{"compound": "O-precovered W(110) (θ = 0.5 ML, threefold hollows, 2×1 structure)", "system": "reaction Ru(tmm)(CO)3 → Ru(tmm)(CO)2* + CO* (Ru(tmm)(CO)3 = tricarbonyl(trimethylenemethane)ruthenium) at a full inhibitor layer of aniline (bound by aniline → C6H6N* + ½ H2; 3.5 per nm²), lateral cell area 1.70 nm², under 10 Pa of gas", "method": "transition-state theory on rev-vdW-DF2//r2SCAN+rVV10", "remark": "not checked against measurements; from a constrained structure, not a true saddle; the final products' energy is unknown; with estimated vibrations", "log10(r_net / s⁻¹) per site at 150 °C, competing reactions neglected": -46.7, "log10(r_net / s⁻¹) per site at 250 °C, competing reactions neglected": -38.3, "log10(r_net / s⁻¹) per site at 350 °C, competing reactions neglected": -32.5}
{"compound": "a-Ta2O5 with a surface OH coverage of 4.7 per nm²", "system": "MoCl5 adsorbed on a full inhibitor layer of ethanol (bound by EtOH + OH* → C2H5O* + H2O; 4.7 per nm²), less one molecule per cell,, lateral cell area 1.27 nm², under 10 Pa of gas", "method": "transition-state theory on rev-vdW-DF2//r2SCAN+rVV10", "remark": "not checked against measurements; it binds more strongly between the inhibitors; one patch of a glass that a learned potential made; rates may be too high at low temperature; the slab has a lower form; with estimated vibrations", "log10 of the equilibrium fractional coverage by the intact molecule at 400 °C, ignoring reactions": -5.6}
{"compound": "(101) face of α-cristobalite (SiO2) bearing 4.9 chlorine atoms per square nanometer", "system": "reaction Cl* + Hf(MeCp)2Me(OMe) → OMe* + Hf(MeCp)2MeCl (Hf(MeCp)2Me(OMe) = methoxo(methyl)bis(methylcyclopentadienyl)hafnium), lateral cell area 1.63 nm², under 10 Pa of gas", "method": "transition-state theory on HSE06-D3(BJ)//r2SCAN+rVV10", "remark": "r2SCAN+rVV10 missed its lab check on sticking probabilities; a higher saddle may lie on the way; an unconfirmed saddle; from a constrained structure, not a true saddle", "Arrhenius activation energy of the reaction from the adsorbed state at 250 °C [eV]": 0.95, "base-10 logarithm of the unimolecular rate constant from the adsorbed state in s⁻¹ at 250 °C": 1.0, "log10 of the rate constant of the reverse reaction in s⁻¹ at 250 °C": -3.3, "log10 of the reactive sticking probability at 250 °C": -11.1}
{"compound": "clean TiN (100) facet", "system": "reaction GaCl3 → GaCl2* + Cl* at a full inhibitor layer of butanethiol (bound by BuSH → C4H9S* + ½ H2; 5.6 per nm²), less one molecule per cell,, 1.78 nm² supercell", "method": "rev-vdW-DF2//r2SCAN+rVV10", "remark": "not checked against measurements; from a constrained structure, not a true saddle; other bonds change too; the reference layer relaxed to a lower form; the top may be a constrained point on the way into the layer", "ΔETS (vs. separated reactants) [eV]": 0.16, "ETS(inhibited) − ETS(uninhibited), each at its best site [eV]": 2.96}
{"compound": "Mo(110) (clean surface)", "system": "reaction MoO2Cl2 → MoO2Cl* + Cl* at a full inhibitor layer of octylphosphonic acid (bound by OctPO3H2 → PC8H18O3* + ½ H2; 5.9 per nm²), lateral cell area 1.54 nm², under 10 Pa of gas", "method": "transition-state theory on r2SCAN+rVV10", "remark": "not checked against measurements; from a constrained structure, not a true saddle; its electronic state is in doubt; the inhibitors move aside, over an unknown barrier; the top may be a constrained point on the way into the layer; with estimated vibrations", "log10 of the attempt frequency for reaction from the adsorbed state in s⁻¹ at 400 °C": 11.8, "base-10 logarithm of the unimolecular rate constant from the adsorbed state in s⁻¹ at 400 °C": -35.9}
{"compound": "Cu(111) (clean surface)", "system": "reaction Ru(chd)(CO)3 → Ru(chd)(CO)2* + CO* (Ru(chd)(CO)3 = tricarbonyl(1,3-cyclohexadiene)ruthenium) at a full inhibitor layer of acetylacetone (enol) (bound by Hacac → C5H7O2* + ½ H2; 2.7 per nm²), lateral cell area 1.48 nm², under 10 Pa of gas", "method": "transition-state theory on rev-vdW-DF2//r2SCAN+rVV10", "remark": "not checked against measurements; an unconfirmed saddle; the inhibitors move aside, over an unknown barrier; with estimated vibrations", "log10(r_net / s⁻¹) per site at 150 °C, competing reactions neglected": -12.3, "log10(r_net / s⁻¹) per site at 250 °C, competing reactions neglected": -10.3, "log10(r_net / s⁻¹) per site at 350 °C, competing reactions neglected": -9.5}
{"compound": "amorphous Si3N4 bearing 4.3 fluorine atoms and 4.3 NH groups per square nanometer", "system": "tricarbonyl(2,3-dimethylbutadiene)ruthenium adsorbed, 1.16 nm² supercell", "method": "r2SCAN+rVV10", "remark": "one patch of a glass that a learned potential made; the slab has a lower form", "adsorption-induced dipole moment per cell, positive if its positive end points away from the surface [e Å]": -0.07, "ΔZPE for adsorption [eV]": 0.02, "harmonic-limit adsorption entropy at 250 °C, 1 bar [J/(mol K)]": -191}
{"compound": "Rh(111) (clean surface)", "system": "reaction MoCl5 → MoCl4* + Cl* at a full inhibitor layer of butanethiol (bound by BuSH → C4H9S* + ½ H2; 7.0 per nm²), less one molecule per cell,, 0.99 nm² supercell", "method": "rev-vdW-DF2//r2SCAN+rVV10", "remark": "not checked against measurements; an inhibitor lifts off the surface, over an unknown barrier; includes a rearrangement of the surface; its electronic state is in doubt; r2SCAN+rVV10's magnetism here may be an artefact; the inhibitors move aside, over an unknown barrier; the reference layer relaxed to a lower form; the top may be a constrained point on the way into the layer", "ΔETS (vs. separated reactants) [eV]": 2.47, "ETS(inhibited) − ETS(uninhibited), each at its best site [eV]": 6.64}
{"compound": "clean NiSi(010) (Pnma setting, b the shortest axis)", "system": "tetrakis(dimethylamido)hafnium adsorbed on a full inhibitor layer of aniline (bound by aniline → C6H6N* + H*; 2.7 per nm²), less one molecule per cell,, 1.13 nm² supercell", "method": "transition-state theory on optB88-vdW//r2SCAN+rVV10", "remark": "not checked against measurements; the slab has a lower form; with estimated vibrations", "Arrhenius activation energy for molecular desorption (250 °C) [eV]": 1.24, "150 °C rate constant for desorption as the intact molecule, as log10(k/s⁻¹)": 4.3, "250 °C rate constant for desorption as the intact molecule, as log10(k/s⁻¹)": 7.2, "350 °C rate constant for desorption as the intact molecule, as log10(k/s⁻¹)": 9.1}
{"compound": "Ge(100)-(2×1) with two H per dimer, one on each dimer atom", "system": "reaction Ge-H* + RuO4 → Ge-(RuO4·H)*, 1.28 nm² supercell", "method": "rev-vdW-DF2//r2SCAN+rVV10", "remark": "r2SCAN+rVV10 missed its lab check on barriers; a lower path may exist; an electron probably moves on adsorption; the path was followed in a higher electronic state", "ΔE‡ (from the adsorbed state) [eV]": 0.12}
{"compound": "model native oxide of Mo: a-MoO3, 4.1 OH nm⁻²", "system": "reaction [C5H5N]* + Ru(tmm)(CO)3 → [C5H5N]Ru(tmm)(CO)2* + CO (Ru(tmm)(CO)3 = tricarbonyl(trimethylenemethane)ruthenium) at a full inhibitor layer of pyridine (bound by pyridine → C5H4N* + H*; 2.0 per nm²), less one molecule per cell,, lateral cell area 1.46 nm², under 10 Pa of gas", "method": "transition-state theory on optB88-vdW//r2SCAN+rVV10", "remark": "not checked against measurements; a structure isn't fully relaxed; from a constrained structure, not a true saddle; one patch of a glass that a learned potential made; with estimated vibrations", "log10(r_net / s⁻¹) per site at 150 °C, competing reactions neglected": -19.2, "log10(r_net / s⁻¹) per site at 250 °C, competing reactions neglected": -15.6, "log10(r_net / s⁻¹) per site at 350 °C, competing reactions neglected": -13.2}
{"compound": "dimerized Ge(100) (2×1) with one Ge-H bond on every dimer atom vs. a-SiO2 with [OH] = 4.1 nm⁻²", "system": "initial uptake of SiCl4 with no inhibitor, precursor partial pressure 10 Pa", "method": "transition-state theory on ωB97M-V//r2SCAN+rVV10 (no better than guessing on published processes)", "remark": "r2SCAN+rVV10 missed its lab check on sticking probabilities; first steps on ideal surfaces, not a film's selectivity; one patch of a glass that a learned potential made; the limits are for a further step that takes 1 s or no time; the reference surface relaxed to a lower form; the slab has a lower form; this approach missed its lab check on selectivity", "lower bound for the base-10 logarithm of the ratio of uptake rates on H-passivated Ge versus SiO2 at 400 °C": -7.0, "lower bound for the base-10 logarithm of the ratio of uptake rates on H-passivated Ge versus SiO2 at 500 °C": -5.9, "lower bound for the base-10 logarithm of the ratio of uptake rates on H-passivated Ge versus SiO2 at 600 °C": -5.1, "upper limit on the base-10 logarithm of the ratio of precursor uptake rates on hydrogen-passivated germanium versus SiO2 at 400 °C": -4.5, "upper limit on the base-10 logarithm of the ratio of precursor uptake rates on hydrogen-passivated germanium versus SiO2 at 500 °C": -3.8, "upper limit on the base-10 logarithm of the ratio of precursor uptake rates on hydrogen-passivated germanium versus SiO2 at 600 °C": -3.2}
{"compound": "amorphous Al2O3 with 7.2 F per nm²", "system": "reaction Mo(PhEt)2 → Mo(PhEt)* + PhEt (Mo(PhEt)2 = bis(ethylbenzene)molybdenum), 2.22 nm² cell", "method": "rev-vdW-DF2//r2SCAN+rVV10", "remark": "r2SCAN+rVV10 missed its lab check on barriers; a higher saddle may lie on the way; a lower path may exist; one patch of a glass that a learned potential made; the saddle covers only part of the step; the slab has a lower form", "ΔE‡ (from the adsorbed state) [eV]": 2.23}
{"compound": "OH-terminated hexagonal La2O3(0001) at a coverage of 10.0 OH nm⁻²", "system": "reaction O-H* + Ru(dmbd)(CO)3 → O-Ru(CO)3(dmbd·H)* (Ru(dmbd)(CO)3 = tricarbonyl(2,3-dimethylbutadiene)ruthenium), lateral cell area 1.20 nm², under 10 Pa of gas", "method": "transition-state theory on ωB97M-V//r2SCAN+rVV10", "remark": "r2SCAN+rVV10 missed its lab check on sticking probabilities; a lower path may exist; other bonds change too; the product can fall back, so it assumes a further step that takes 1 s; the slab has a lower form; the surface has many forms, and lower ones may exist; with estimated vibrations", "log10(r_net / s⁻¹) per site at 150 °C, competing reactions neglected": -25.5, "log10(r_net / s⁻¹) per site at 250 °C, competing reactions neglected": -23.8, "log10(r_net / s⁻¹) per site at 350 °C, competing reactions neglected": -22.7, "log10(r_net / s⁻¹) per site at 450 °C, competing reactions neglected": -21.8}
{"compound": "4H-SiC(0001), with one H on each top Si atom", "system": "reaction Si-H* + Hf(OtBu)4 → Si-Hf(OtBu)3* + tBuOH (Hf(OtBu)4 = tetrakis(tert-butoxo)hafnium), 1.56 nm² cell, gas at 10 Pa", "method": "transition-state theory on r2SCAN+rVV10", "remark": "this method missed its lab check on sticking probabilities; from a constrained structure, not a true saddle; on the hexagonally stacked one of this polytype's two terraces; with estimated vibrations", "log10(r_net / s⁻¹) per site at 150 °C, competing reactions neglected": -26.2, "log10(r_net / s⁻¹) per site at 250 °C, competing reactions neglected": -22.4, "log10(r_net / s⁻¹) per site at 350 °C, competing reactions neglected": -19.8, "log10(r_net / s⁻¹) per site at 450 °C, competing reactions neglected": -17.9}
{"compound": "OH/H-terminated Si(100)-(2×1) (one of each per dimer, all OH on the same side of the dimer row)", "system": "reaction O-H* + Hf(MeCp)2Me(OMe) → O-Hf(MeCp)2(OMe)* + CH4 (Hf(MeCp)2Me(OMe) = methoxo(methyl)bis(methylcyclopentadienyl)hafnium), lateral cell area 1.18 nm², under 10 Pa of gas", "method": "transition-state theory on HSE06-D3(BJ)//r2SCAN+rVV10", "remark": "r2SCAN+rVV10 missed its lab check on sticking probabilities; with estimated vibrations", "base-10 logarithm of the unimolecular rate constant from the adsorbed state in s⁻¹ at 250 °C": 5.2}
{"compound": "wurtzite CoO(0001) with 5.7 bridging OH per nm² (a model of cobalt's native oxide)", "system": "reaction Ru(tmm)(CO)3 → C7H5O3Ru* + H* (by C-H scission, and then H2O leaves to the gas; Ru(tmm)(CO)3 = tricarbonyl(trimethylenemethane)ruthenium) at a full inhibitor layer of aniline (bound by aniline + OH* → C6H6N* + H2O; 3.6 per nm²), less one molecule per cell,, 1.40 nm² cell", "method": "HSE06-D3(BJ)//r2SCAN+rVV10", "remark": "not checked against measurements; other bonds change too", "energy change of reaction from isolated reactants to adsorbed products [eV]": 0.37, "net reaction energy with reactants and products at infinite separation [eV]": 0.97}
{"compound": "bare C54-TiSi2(001)", "system": "reaction C6H9* + H2 → hexyne + H* at a full inhibitor layer of 3-hexyne (bound by hexyne → C6H9* + H*; 2.6 per nm²), 1.57 nm² cell", "method": "optB88-vdW//r2SCAN+rVV10", "remark": "r2SCAN+rVV10 missed its lab check on layers' densities and losses; the slab has a lower form", "ΔE‡ (from the adsorbed state) [eV]": 0.62, "ΔETS (vs. separated reactants) [eV]": 0.56, "max ΔE‡ from a minimum on the path [eV]": 0.70}
{"compound": "Ru(0001) with O adatoms occupying 25% of the hcp hollow sites in a (2×2) array", "system": "(cyclopentadienyl)tris(dimethylamido)hafnium adsorbed, 1.01 nm² supercell", "method": "transition-state theory on optB88-vdW//r2SCAN+rVV10", "remark": "not checked against measurements; crowded by its periodic images; the adsorbed molecule has a nearly broken bond", "Arrhenius activation energy for molecular desorption (250 °C) [eV]": 2.03, "150 °C rate constant for desorption as the intact molecule, as log10(k/s⁻¹)": -0.4, "250 °C rate constant for desorption as the intact molecule, as log10(k/s⁻¹)": 4.2, "350 °C rate constant for desorption as the intact molecule, as log10(k/s⁻¹)": 7.4, "450 °C rate constant for desorption as the intact molecule, as log10(k/s⁻¹)": 9.6}
{"compound": "clean c-TaN(100), distorted", "system": "reaction Ru(chd)(CO)3 → RuC9H8O3* (in which its C bonds to the surface's N; Ru(chd)(CO)3 = tricarbonyl(1,3-cyclohexadiene)ruthenium), lateral cell area 1.54 nm², under 10 Pa of gas", "method": "transition-state theory on r2SCAN+rVV10", "remark": "this method missed its lab check on sticking probabilities; a structure isn't fully relaxed; the ideal slab's distortion is peculiar to this cell; with estimated vibrations", "log10 of the attempt frequency for reaction from the adsorbed state in s⁻¹ at 250 °C": 13.4, "base-10 logarithm of the unimolecular rate constant from the adsorbed state in s⁻¹ at 250 °C": 1.7}
{"compound": "bare CoSi2(111), ending in a Si-Co-Si trilayer", "system": "reaction [C4H9S]* + MoCl5 → Cl* + [C4H9S]MoCl4 at a full inhibitor layer of butanethiol (bound by BuSH → C4H9S* + H*; 3.6 per nm²), 1.10 nm² cell", "method": "optB88-vdW//r2SCAN+rVV10", "remark": "not checked against measurements; other bonds change too", "energy change of reaction from isolated reactants to adsorbed products [eV]": -0.99, "net reaction energy with reactants and products at infinite separation [eV]": 0.24}
{"compound": "aminated monoclinic HfO2(001), with 3.8 bridging NH2 and 3.8 bridging OH per nm²", "system": "reaction Mo(CO)6 → MoC6O6* (in which its C bonds to the surface's O), 1.06 nm² cell", "method": "r2SCAN+rVV10", "remark": "the slab has a lower form", "dTS(C–O) of the bond formed in the reaction [Å]": 1.84, "minimum possible magnitude of the transition state's imaginary frequency [cm-1]": 252}
{"compound": "a-InGaZnO4 with a surface OH coverage of 6.9 per nm²", "system": "tricarbonyl(trimethylenemethane)ruthenium adsorbed on a full inhibitor layer of aniline (bound by aniline + OH* → C6H6N* + H2O; 4.3 per nm²), less one molecule per cell,, 1.16 nm² supercell", "method": "r2SCAN+rVV10", "remark": "not checked against measurements; one patch of a glass that a learned potential made; the slab has a lower form", "molecular adsorption energy (negative if bound) [eV]": -0.69}
{"compound": "hydroxylated monoclinic ZrO2(-111), with 4.5 bridging OH per nm², carrying the product of O-H* + Ru(PhEt)(Et-chd) → O-Ru(PhEt)(Et-chd·H)*", "system": "reaction Ru(PhEt)(Et-chd·H)* + H2 → RuH(PhEt)* + Et-chd·H2, lateral cell area 1.33 nm², under 10 Pa of gas", "method": "transition-state theory on optB88-vdW//r2SCAN+rVV10", "remark": "not checked against measurements; a lower path may exist; its electronic state is in doubt; the saddle may be that of another motion; with estimated vibrations", "Arrhenius activation energy of the reaction from the adsorbed state at 250 °C [eV]": 1.41, "base-10 logarithm of the unimolecular rate constant from the adsorbed state in s⁻¹ at 250 °C": 0.4, "log10 of the rate constant of the reverse reaction in s⁻¹ at 250 °C": -1.0, "log10 of the reactive sticking probability at 250 °C": -12.2}